Computed values

With PBE0-D3(BJ)/SMD//B3LYP-D4, we obtain for the aqueous cleavage of the Ge-Si bond of GeH2-Si on an edge of a ten-atom cage cut from silicon and capped with H, as on a (100) face, with Si elsewhere (a cluster model of SiGe) by HF2⁻ (3 further explicit waters, etchant at 1 mol/L, direct path with no adduct) (remark: this method missed its lab check; ωB97M-V's barriers for Ge and SiGe are far above those from measured etch rates) a maximum Gibbs energy rise from the reactants or any minimum to a later transition state at 25 °C of 165.7 kJ mol⁻¹ and a log10(k_Eyring/s⁻¹) per bond at 25 °C with 1 mol/L etchant of -16.2. Calculations on the aqueous oxidation of the Si-H bond of Si(SiH3)2(OH)-H (a cluster model of silicon) by ClO⁻ (3 further explicit waters, etchant at 1 mol/L, multistep oxidation) with r²SCAN-D4/SMD//B3LYP-D4 (remark: this method missed its lab check; only the oxidant's O transfer was searched, and its Cl transfer may be much faster) yield a maximum Gibbs energy rise from the reactants or any minimum to a later transition state at 25 °C of 32.4 kJ mol⁻¹ and a log10(k_Eyring/s⁻¹) per bond at 25 °C with 1 mol/L etchant of 7.1. With PBE0-D3(BJ)/SMD//B3LYP-D4, we obtain for the aqueous cleavage of the Ti-O bond of Ti(OH)2F-OTi(OH)3 (a cluster model of TiO2) by H2O2 (keeping its O-O bond) (3 further explicit waters, etchant at 1 mol/L, a path on which the metal first binds the new group) (remark: this method missed its lab check; the metal has fewer neighbors than in many solids, so may react far more easily than its film; the metal may hold too few waters; ωB97M-V's barriers on metals are below measured ones; forms with a further bridge, which can be much lower, were left out) a maximum Gibbs energy rise from the reactants or any minimum to a later transition state at 25 °C of 39.8 kJ mol⁻¹ and a log10(k_Eyring/s⁻¹) per bond at 25 °C with 1 mol/L etchant of 5.8. With ωB97M-V/C-PCM//B3LYP-D4, we obtain for Si–N bond cleavage in the silicon oxynitride cluster model Si(OSiH3)(NH2)2-NHSiH3 by H3PO4 together with H3O⁺ in aqueous solution (3 further explicit waters, etchant at 1 mol/L, its parts already together, an alternative to the lowest path found, associative path) (remark: this method missed its lab check; ωB97M-V's Si-N barriers are far below those from measured etch rates) a maximum Gibbs energy rise from the reactants or any minimum to a later transition state at 25 °C of 44.4 kJ mol⁻¹.